Q: What does DFT (PBEsol) give for GaInCuKTe4 (space group I-4, tetragonal) (remark: without LO-TO splitting)?
A: The highest optical phonon frequency at Γ is 212 cm^-1.

Task: estimate the DFT (PBEsol) result for Sc3HfZr2Ni6 (space group C2/m).
Answer: K0 138 GPa

Task: estimate the DFT (PBEsol) result for SnPb3S4 (space group R-3m, rhombohedral) (-1.2% biaxial strain in the (0001) plane).
Answer: volume per atom 24.9 Å³/atom

Task: estimate the hybrid DFT (HSE06) result for gallium niobate (space group I-4, tetragonal) (on the lattice of GaVO4).
Answer: calculated min. direct gap 6.604 eV

Task: estimate the DFT (PBEsol) result for InAgPdPt (space group Pmmm, orthorhombic).
Answer: ΔHf -0.36 eV atom⁻¹

Task: estimate the r2SCAN+D3(BJ) result for CaAgSeCl (space group R-3m) (+3% biaxial strain in the (0001) plane).
Answer: strain energy per atom 7.452 meV/atom and average in-plane stress (tensile positive) 1.477 GPa

Q: What does r2SCAN+D3(BJ)-ATM give for CuLuSe2 (space group Pnma, orthorhombic) (remark: doubtful: it includes the strain energy of another functional's geometry)?
A: The ΔHf is -1.36 eV atom⁻¹.

Task: estimate the DD-RSH-CAM result for Be2CdZnTe4 (space group I-4).
Answer: calculated VBM–CBM gap 3.06 eV

Task: estimate the PET-OMAD-S (machine-learned potential) result for Pb3Cd2S5 (space group R-3m).
Answer: elastic stiffness c44 31.82 GPa, Poisson's ratio νH in the Hill approximation 0.333, vL (polycrystal) 3.657 km s⁻¹, polycrystalline transverse sound velocity 1.829 km s⁻¹ and elastic Debye temperature θD 214.4 K

Q: What does MS-PBEl give for Ba2PdAuP2 (space group P-6m2) (at 2 GPa)?
A: The volume per atom is 24.5 Å³/atom.

Q: What does DFT (PBEsol) give for AlCuZr (space group Imma, orthorhombic)?
A: The volume per atom is 15.9 Å³/atom.

Task: estimate the optB86b-vdW result for AuTiZr2 (space group P4/mmm, tetragonal) (+1.6% biaxial strain in the (100) plane, other dimensions held).
Answer: N(E) within ~0.2 eV of EF 0.923 states/eV per atom and average band velocity magnitude at EF 2.631 10⁵ m/s

Task: estimate the WC result for BiCaS2Br (space group C2/m, monoclinic) (+3% biaxial strain in the (010) plane, other dimensions held).
Answer: strain energy per atom 10.68 meV/atom and average in-plane stress (tensile positive) 1.914 GPa

Q: What does hybrid DFT (HSE06) give for PtNiCo2Ca4N4 (space group Fmmm, orthorhombic)?
A: The volume per atom is 15.1 Å³/atom.

Task: estimate the DFT (LDA) result for CoPdNi4 (space group P3m1).
Answer: calculated VBM–CBM gap 0.00 eV

Task: estimate the PET-MAD-S 1.6 (machine-learned potential) result for Ba2LaPt3Sn3 (space group R32).
Answer: highest phonon frequency at q = 0 for the cell used in the calculation 180.7 cm^-1

Q: What does GFN1-xTB (tight binding) give for Si3Ge2Sn (space group I-4m2, tetragonal) (+2.4% uniaxial strain along [001])?
A: The volume per atom is 24.3 Å³/atom.

Task: estimate the hybrid DFT (HSE06) result for Zn2AuCaSi (space group I4mm, tetragonal) (-3.6% uniaxial strain along [100], other dimensions held) (remark: without LO-TO splitting).
Answer: highest optical phonon frequency at Γ 346 cm^-1

Task: estimate the PBE0 result for Al7P2As2Sb3 (space group R3m, rhombohedral).
Answer: calculated min. direct gap 1.806 eV

Task: estimate the DFT (PBEsol) result for scheelite lutetium niobate (space group I41/a, tetragonal) (+1% biaxial strain in the (001) plane, other dimensions held).
Answer: lowest zone-center optical phonon frequency (negative if imaginary) 102.8 cm^-1, average high-frequency dielectric constant 4.992, long-wavelength refractive index n∞ averaged over polarisation directions 2.234 and refractive index difference ne − no -0.087

Task: estimate the PET-OMat-S (machine-learned potential) result for Hg2MnZnS2Se2 (space group Cm) (remark: not the ground state).
Answer: G_VRH 16.25 GPa, Young's modulus E in the Hill approximation 44.01 GPa, highest phonon frequency at q = 0 for the cell used in the calculation 257.9 cm^-1, energy relative to the composition-weighted average of HgZnSSe and HgMnSSe in their Cm forms -8.037 meV/atom, Poisson's ratio νH in the Hill approximation 0.354 and vL (polycrystal) 3.448 km s⁻¹

Task: estimate the DFT (r2SCAN) result for SnSi7 (space group P-4m2).
Answer: volume per atom 21.7 Å³/atom

Q: What does r2SCAN+rVV10 give for MoV3Se2Te6 (space group P3m1, trigonal)?
A: The largest local spin magnetic moment μ_spin is 1.369 Bohr magnetons.

Task: estimate the PET-OMat-S (machine-learned potential) result for InCdRhIr (space group F-43m, cubic).
Answer: lowest zone-center optical phonon frequency (negative if imaginary) 121.3 cm^-1